Simulation summary

With r2SCAN+rVV10, we obtain for Rb3YBr6 [P21/c] a crystal density of 3.62 g cm⁻³, a decomposition energy (negative if stable) of 20 meV per atom and a cohesive energy of 3.66 eV/atom.
With DFT-r2SCAN, we obtain for tetragonal TiBe₂Si₂ [P4/mmm] a crystal density of 3.23 g cm⁻³, a decomposition energy (negative if stable) of 341 meV per atom, a cohesive energy of 4.33 eV/atom and a DOS at the Fermi level of 0.37 per eV per atom.
Calculations on orthorhombic LaPtSi [Imm2] with DFT-r2SCAN yield a crystal density of 9.58 g cm⁻³, a cohesive energy of 5.93 eV/atom and a DOS at the Fermi level of 0.415 per eV per atom.
Calculations on FeBr2 [Pnnm] with r2SCAN+U+rVV10 yield a crystal density of 4.86 g cm⁻³. Experiment gives FeBr2 (phase not stated) a density of 4.636 g/cm³ (298 K, hexagonal crystals).
With r2SCAN+D4, we obtain for tetragonal LuAgOSe [P4/nmm] a crystal density of 8.98 g cm⁻³ and a decomposition energy (negative if stable) of 60 meV per atom.
With r2SCAN+U, we obtain for tetragonal KTiF₄ [P4/mmm] a crystal density of 2.68 g cm⁻³.
Calculations on monoclinic CuNi₂(HPO₄)₂(OH)₂ [P2₁/c] with DFT-r2SCAN yield a crystal density of 3.79 g cm⁻³ and a decomposition energy (negative if stable) of 14 meV per atom.
Calculations on Al2CrVO6 [R3] with r2SCAN+U yield a crystal density of 4.54 g cm⁻³ and a decomposition energy (negative if stable) of 30 meV per atom.
Calculations on TaOF3 [I-4] with DFT-r2SCAN yield a crystal density of 6.19 g cm⁻³, a decomposition energy (negative if stable) of 49 meV per atom and a cohesive energy of 6.06 eV/atom.
Calculations on monoclinic LaNI [C2/m] with r2SCAN+rVV10 yield a crystal density of 5.85 g cm⁻³, a decomposition energy (negative if stable) of 36 meV per atom and a cohesive energy of 5.07 eV/atom.
With r2SCAN+rVV10, we obtain for triclinic Pd₃Br₂Cl₄ [P-1] a crystal density of 4.83 g cm⁻³ and a cohesive energy of 2.97 eV/atom.
With DFT-PBE, we obtain for orthorhombic ScAgSn [Ima2] a crystal density of 6.96 g cm⁻³, a decomposition energy (negative if stable) of 5 meV per atom, a cohesive energy of 3.74 eV/atom and a DOS at the Fermi level of 0.23 per eV per atom.
With DFT-r2SCAN, we obtain for Sr4Ni2Ti2O11 [I4/mmm] a crystal density of 5.44 g cm⁻³, a decomposition energy (negative if stable) of 34 meV per atom and a cohesive energy of 5.75 eV/atom.
Calculations on monoclinic RbAgBr₃ [P2₁/c] with DFT-r2SCAN yield a crystal density of 4.45 g cm⁻³, a decomposition energy (negative if stable) of 40 meV per atom and a cohesive energy of 2.54 eV/atom.
With DFT-r2SCAN, we obtain for tetragonal KRh₂ZnP [P4/nmm] a crystal density of 5.09 g cm⁻³, a decomposition energy (negative if stable) of -17 meV per atom, a cohesive energy of 3.95 eV/atom and a DOS at the Fermi level of 0.22 per eV per atom.
Calculations on Zr₂BS MAX phase with DFT-PBE yield a crystal density of 5.67 g cm⁻³, a decomposition energy (negative if stable) of -14 meV per atom, a cohesive energy of 6.66 eV/atom and a DOS at the Fermi level of 0.46 per eV per atom.
With DFT-HSE06, we obtain for tetragonal Ag₄BeF₄ [I-42m] a crystal density of 5.99 g cm⁻³ and a decomposition energy (negative if stable) of 27 meV per atom.
With DFT-r2SCAN, we obtain for ScMgAl2B2C2 [P3m1] a crystal density of 3.19 g cm⁻³, a decomposition energy (negative if stable) of 93 meV per atom, a cohesive energy of 5.43 eV/atom and a DOS at the Fermi level of 0.11 per eV per atom.
Calculations on KNbV2O8 [P-3m1] with r2SCAN+rVV10 yield a crystal density of 3.17 g cm⁻³, a decomposition energy (negative if stable) of 9 meV per atom and a cohesive energy of 6.03 eV/atom.
With DFT-PBE, we obtain for tetragonal potassium hexafluorostannate (K₂SnF₆) [P4₂/mnm] a crystal density of 2.86 g cm⁻³ and a cohesive energy of 4.06 eV/atom.
With DFT-r2SCAN, we obtain for Al5C3N [P63/mmc] a crystal density of 3.08 g cm⁻³, a decomposition energy (negative if stable) of 46 meV per atom and a cohesive energy of 5.55 eV/atom. When Al5C3N (P63mc) is measured, the density is 3.039 g/cm³ (X-ray density, X-ray diffraction).
With DFT-r2SCAN, we obtain for cubic Ti₄Co₇Si₄ [P-43m] a crystal density of 6.57 g cm⁻³, a decomposition energy (negative if stable) of 30 meV per atom, a cohesive energy of 5.37 eV/atom and a DOS at the Fermi level of 0.34 per eV per atom.
Calculations on cubic Mg₃Zr₅Rh₂Cd₂ [F-43m] with DFT-r2SCAN yield a crystal density of 6.28 g cm⁻³, a decomposition energy (negative if stable) of -12 meV per atom, a cohesive energy of 4.25 eV/atom and a DOS at the Fermi level of 0.59 per eV per atom.
With DFT-r2SCAN, we obtain for monoclinic Na₂CuFe₃O₈ [C2/m] a crystal density of 4.21 g cm⁻³, a cohesive energy of 4.48 eV/atom and a DOS at the Fermi level of 0.12 per eV per atom.
Calculations on rhombohedral rubidium hexafluorotantalate (RbTaF₆) [R-3] with DFT-r2SCAN yield a crystal density of 4.87 g cm⁻³, a decomposition energy (negative if stable) of -58 meV per atom and a cohesive energy of 5.27 eV/atom.
With r2SCAN+rVV10, we obtain for monoclinic N₃S₄Br [P2₁/m] a crystal density of 2.30 g cm⁻³, a decomposition energy (negative if stable) of 425 meV per atom and a cohesive energy of 3.13 eV/atom.
Calculations on triclinic BaBeSi₂O₆ [P1] with DFT-r2SCAN yield a crystal density of 4.06 g cm⁻³, a decomposition energy (negative if stable) of 68 meV per atom and a cohesive energy of 6.32 eV/atom.
With DFT-r2SCAN, we obtain for orthorhombic Li₂ZnF₄ [Imma] a crystal density of 3.58 g cm⁻³, a decomposition energy (negative if stable) of 11 meV per atom and a cohesive energy of 4.07 eV/atom.
With DFT-r2SCAN, we obtain for Ni9Bi [I4/mmm] a crystal density of 9.54 g cm⁻³, a decomposition energy (negative if stable) of 29 meV per atom, a cohesive energy of 4.39 eV/atom and a DOS at the Fermi level of 1.17 per eV per atom.
With r2SCAN+rVV10, we obtain for Cs4Co2Fe2O9 [P-3] a crystal density of 4.30 g cm⁻³, a decomposition energy (negative if stable) of 50 meV per atom and a cohesive energy of 4.45 eV/atom.
With DFT-r2SCAN, we obtain for tetragonal ordered K₀.₅Li₀.₅MnP [P4/nmm] a crystal density of 3.09 g cm⁻³, a decomposition energy (negative if stable) of 4 meV per atom and a cohesive energy of 3.34 eV/atom.
Calculations on cubic Fe₃SnC [Pm-3m] with DFT-PBE yield a crystal density of 8.76 g cm⁻³, a decomposition energy (negative if stable) of 51 meV per atom, a cohesive energy of 5.10 eV/atom and a DOS at the Fermi level of 0.70 per eV per atom.